Simulation summary

Sn2NiF6 in P-3 by PBEsol+U → maximum local spin moment 1.786 μB
LaAu2ZnAl in F222 by HSE → volume per atom 21.2 Å³/atom
CsPb2Cl5 in Immm, neutral Cl monovacancy (V_Cl) (4-fold site), 32-atom supercell, elemental reference states by r²SCAN → ΔE_f 3.51 eV
Au2SnBi in Pmmn, (100) slab, film 6.6 angstroms in thickness by GGA-PBEsol → E_surf 0.71 J/m2
Mn3FeAl2B4 in Cm by MVS → average DOS within approximately ±0.4 eV of the Fermi level 0.608 states/eV per atom, DOS spin polarization near E_F -16.93 %, maximum local spin moment 2.317 μB
Ba2Zn2AsSbF2 in P4mm, neutral Sb vacancy, 32-atom cell, from the pure elements by GGA-PBEsol → ΔE_f 1.92 eV
Ba2NbMoO6 in Fm-3m, Sc replacing Mo (Sc_Mo), site fraction 1/4 by r²SCAN (remark: doubtful: the average over energy may be far from the value at the Fermi level itself, and can even change the other way) → average DOS within approximately ±0.4 eV of the Fermi level 0.091 states/eV per atom, DOS spin polarization near E_F 37.89 %
RbSrSb in P4/nmm, (100) slab, film 8.4 angstroms in thickness by HSE → calculated electronic band gap 1.10 eV
TaWS4 in Pmmn, freestanding sheet, 3L by r2SCAN+D3(BJ) → workfunction 6.04 eV
Ni2AuIn2 in P4/mbm by GGA-PBEsol → volume per atom 15.7 Å³/atom
Y2IrPdC in P4/mmm by AM05 → average DOS within approximately ±0.4 eV of the Fermi level 0.417 states/eV per atom
Ba3SrNi2Bi2O12 in P-4m2 by r²SCAN → ΔE_f -1.91 eV/atom
Zr4Ru in I4/m, (101) slab, film 12.1 angstroms in thickness by HSE → average DOS within approximately ±0.2 eV of the Fermi level 0.764 states/eV per atom
RbBrF6 in R-3m, (11-20) slab, film 7.8 angstroms in thickness by LDA → ionisation energy 8.58 eV
La3ZnAl3Si2 in P-62m, (10-10) slab, film 18.7 angstroms in thickness by mBEEF → average DOS within approximately ±0.2 eV of the Fermi level 0.327 states/eV per atom
Sc3SiC in Pm-3m, Sn replacing Si (Sn_Si), site fraction 1/7 by GGA-PBEsol → average DOS within approximately ±0.4 eV of the Fermi level 0.431 states/eV per atom
c-Zr3N4, Gd replacing Zr (Gd_Zr), site fraction 1/12 by HSE → calculated maximum gap around the Fermi energy 1.427 eV, calculated energy of the lowest unoccupied state relative to the highest occupied state 0.000 eV; vs expt.: undoped Zr3N4 (cubic Th3P4 type, I-43d): band gap = 1.6 eV (direct; spectroscopy combined with theory, soft X-ray spectroscopy)
ordered CdSe0.125Te0.875 in P3m1, P replacing Se (P_Se), site fraction 1/4 by r²SCAN → energy of substitution 2.20 eV
CaAg5In in I-4m2, neutral He interstitial (He_i), 28-site supercell by r²SCAN → maximum change in position of a host atom 0.580 Å
Y6CoBi2 in P-62m by SOGGA11 → volume per atom 29.0 Å³/atom
KAg2VO4 in I-42m by r2SCAN+D3(BJ)-ATM → electron effective mass 1.16 m_0
La2AsSe in I41/amd by r2SCAN+SOC → average DOS within approximately ±0.2 eV of the Fermi level 0.397 states/eV per atom
MgS2 in Pa-3, (001) slab, film 6.1 angstroms in thickness by HSE → ionisation energy 6.27 eV
BaMg8Al4 in I4/mmm, neutral native Ba interstitial (Ba_i), 52-atom supercell, elemental reference states by GGA-PBEsol → ΔE_f 2.66 eV
In3N2As in Cm, neutral N vacancy (site 4 of 4), 36-atom cell by GGA-PBEsol → average DOS within approximately ±0.4 eV of the Fermi level 0.165 states/eV per atom
SrRh2As2 in I4/mmm, (101) surface, 7.6 Å film by HISS → average DOS within approximately ±0.2 eV of the Fermi level 0.181 states/eV per atom
BaLaPd2Sb2 in P-3m1, Bi replacing Sb (Bi_Sb), site fraction 1/8 by GGA-PBEsol → energy of substitution 0.59 eV
Hg2Zn2Se3Te in P-4m2, neutral F interstitial, 32-atom cell by r²SCAN (remark: doubtful) → net magnetic moment of the simulation cell (spin only) 0.141 μB, maximum local spin moment 0.105 μB
HfW3N2 in P4mm, neutral W vacancy (site 2 of 3), 24-atom cell, from the pure elements by r²SCAN → ΔE_f 2.58 eV
CaMnIn4Se8 in R3m by LDA → average DOS within approximately ±0.4 eV of the Fermi level 0.153 states/eV per atom, DOS spin polarization near E_F 70.74 %, maximum local spin moment 4.570 μB
PdNi7Ge4 in Pm, Fe replacing Ni (Fe_Ni) (site 2 of 7), site fraction 1/14 by HSE → average DOS within approximately ±0.4 eV of the Fermi level 0.269 states/eV per atom
tetragonal zircon BiVO4, Al replacing vanadium (Al_V), site fraction 1/6 by GGA-PBEsol → calculated maximum gap around the Fermi energy 2.227 eV, calculated energy of the lowest unoccupied state relative to the highest occupied state 0.000 eV